Simulation summary

C₃Gd₂Mn₂ (C2/m); r2SCAN+DMFT at 600 K with a fixed double counting; resistivity's change with a tenth of the assumed scattering rate: 78 %
L12 Fe₃Ni, double counting: fixed, bands: r2scan, kelvin: 600; r2SCAN+DMFT at 600 K with a fixed double counting; resistivity's change with a tenth of the assumed scattering rate: 10 %; paramagnet's electronic thermal conductivity at 600 K by DMFT: 21.3 W/(m K)
MnAl2Si (P63/mmc); r2SCAN+DMFT at 600 K with a fixed double counting; resistivity's change with a tenth of the assumed scattering rate: 83 %
AsMn₂ (P4/nmm), j: 0.6, double counting: fixed, bands: r2scan, kelvin: 600; r2SCAN+DMFT at 600 K with J = 0.6 eV and a fixed double counting; resistivity's change with a tenth of the assumed scattering rate: 1 %; paramagnet's power factor at 600 K by DMFT: 0.1 μW/(cm K²); paramagnet's electronic thermal conductivity at 600 K by DMFT: 6.6 W/(m K)
Co3CuN (Pm-3m); r2SCAN+DMFT at 600 K with a fixed double counting; resistivity's change with a tenth of the assumed scattering rate: 37 %; paramagnet's electronic thermal conductivity at 600 K by DMFT: 20.6 W/(m K)
La₃Mn₄Sn₄ (Immm), u: 6.0, double counting: following, bands: r2scan, kelvin: 600; r2SCAN+DMFT at 600 K with U = 6 eV; resistivity's change with a tenth of the assumed scattering rate: 17 %; paramagnet's power factor at 600 K by DMFT: 0.1 μW/(cm K²); paramagnet's electronic thermal conductivity at 600 K by DMFT: 6.4 W/(m K)
FeMn₃ (Immm), double counting: fixed, bands: r2scan, kelvin: 600; r2SCAN+DMFT at 600 K with a fixed double counting; resistivity's change with a tenth of the assumed scattering rate: 11 %; paramagnet's power factor at 600 K by DMFT: 0.0 μW/(cm K²); paramagnet's electronic thermal conductivity at 600 K by DMFT: 19.4 W/(m K)
Co₄Fe₅ (I4/mmm), u: 6.2, double counting: fixed, bands: r2scan, kelvin: 600; r2SCAN+DMFT at 600 K with U = 6.2 eV and a fixed double counting; resistivity's change with a tenth of the assumed scattering rate: 8 %; paramagnet's power factor at 600 K by DMFT: 0.4 μW/(cm K²); paramagnet's electronic thermal conductivity at 600 K by DMFT: 18.6 W/(m K)